First-principles data

compound & theory & remark & adatom adsorption energy E$_{ads}$ (gas-phase atom as zero, negative if bound) [eV] \\
\hline
Cu monomer on Mo(110) with a quarter of the first-layer atoms replaced by Au & DFT-PBEsol & the same calculation in r2SCAN+rVV10 missed its lab check on metal adatoms; the added element's arrangement is assumed & -3.737 \\
one Cu ad-atom on Cu(100) covered by 1.0 ML of pseudomorphic Pd & DFT-PBEsol & the same calculation in r2SCAN+rVV10 missed its lab check on metal adatoms; the adatom is partly embedded, or the surface buckles under it; the added element's arrangement is assumed & -3.590 \\
a single Co adatom on Ru(0001) with a quarter monolayer of C & RPBE & the same calculation in r2SCAN+rVV10 missed its lab check on metal adatoms; the added element's arrangement is assumed & -3.518 \\
Cu monomer on Ta(110) with a quarter of the first-layer atoms replaced by Ge & RPBE & the same calculation in r2SCAN+rVV10 missed its lab check on metal adatoms; the clean slab's structure differs between functionals; the added element's arrangement is assumed & -3.015 \\
a single Cu adatom on W(110) with Mg in a quarter of its top layer & RPBE & the same calculation in r2SCAN+rVV10 missed its lab check on metal adatoms; the added element's arrangement is assumed & -3.264 \\
a single Cu adatom on Co(0001) with Ir in a quarter of its top layer & RPBE & the same calculation in r2SCAN+rVV10 missed its lab check on metal adatoms; the added element's arrangement is assumed & -2.517 \\
isolated Au adatom on single-layer WSe$_{2}$ & rev-vdW-DF2 & the same calculation in r2SCAN+rVV10 missed its lab check on metal adatoms & -0.866 \\
one Ag adatom on H/Si(100)-(2×1) with H–Si–Si–H dimers & DFT-PBEsol & the same calculation in r2SCAN+rVV10 missed its lab check on metal adatoms; it lies within the top layers, so is no ordinary adatom & -1.508 \\